Computed values

We ran r2SCAN+U on NiSi2O5 (space group P1) (remark: the magnetic order is undecided) and found that its largest atom-resolved magnetic moment is 1.68 μB, its magnetisation μ0M is 0.20 T and its energy advantage of parallel spin alignment over the best alternative arrangement is 0.0 meV per magnetic atom. When BaC2W (space group P1) is calculated with r2SCAN+rVV10 (remark: the magnetic order is undecided), the largest atom-resolved magnetic moment is 0.10 μB, the magnetisation μ0M is 0.02 T and the abs((N_↑ − N_↓)/(N_↑ + N_↓)) at EF is 2 %. We ran r²SCAN on NaTiHg (space group Pbcm) and found that its largest atom-resolved magnetic moment is 0.83 μB, its magnetisation μ0M is 0.00 T, its abs((N_↑ − N_↓)/(N_↑ + N_↓)) at EF is 0.00 % and its energy advantage of parallel spin alignment over the best alternative arrangement is -13 meV per magnetic atom. We ran r2SCAN+rVV10 on AgBiO4Ru (space group Pmna) and found that its largest atom-resolved magnetic moment is 0.90 μB, its magnetisation μ0M is 0.00 T and its energy advantage of parallel spin alignment over the best alternative arrangement is -102 meV per magnetic atom.